We ran transition-state theory on HSE06-D3(BJ)//r²SCAN+rVV10 on the reaction Si-H* + AlCl3 → Si-AlCl2* + HCl (ligand exchange on a hydrogen-ended surface) on Si(111):H (one H per top-layer Si) (1.15 nm² surface cell) (remark: not checked against measurements) and found that its log10(k/s⁻¹) from the adsorbed state at 300 °C is 0.1 and its log10(k/s⁻¹) from the adsorbed state at 400 °C is 2.0.
We ran transition-state theory on HSE06-D3(BJ)//r²SCAN+rVV10 on the etch step (*O)3Si(SH) + HF(g) + H2O(g) → (*O)2SiF(SH) + *OH + H2O(g) (HF breaking the Si-O back bond, with H2O as the proton's relay) on (101) surface of α-cristobalite SiO2 with a single-silanol density of 4.9 nm⁻² (1.63 nm² supercell) (remark: r2SCAN+rVV10 missed its lab check on barriers; the products lie above the transition state) and found that its log10(k/s⁻¹) for barrier crossing from the adsorbed state at 25 °C is -13.5, its log10(k/s⁻¹) for barrier crossing from the adsorbed state at 250 °C is -2.1 and its log10(k/s⁻¹) for barrier crossing from the adsorbed state at 600 °C is 4.0.
We ran transition-state theory on RPBE//r²SCAN+rVV10 on the reaction AsH2* + H* → AsH* + H2(g) (elimination from an adsorbed fragment; the group's H leaves with the other site's H) at the two atoms of one dimer (Ge-AsH2 and Ge-H) on otherwise hydrogen-covered silicon (001)-(2×1) surface (surface cell area 2.36 nm²) (remark: not checked against measurements; a spin crossing wasn't calculated) and found that its log₁₀ of the first-order rate constant for barrier crossing at 400 °C, in s⁻¹ is 2.3, its log₁₀ of the first-order rate constant for barrier crossing at 600 °C, in s⁻¹ is 5.0, its log₁₀ of the first-order rate constant for barrier crossing at 800 °C, in s⁻¹ is 6.8 and its log₁₀ of the first-order rate constant for barrier crossing at 1000 °C, in s⁻¹ is 8.0.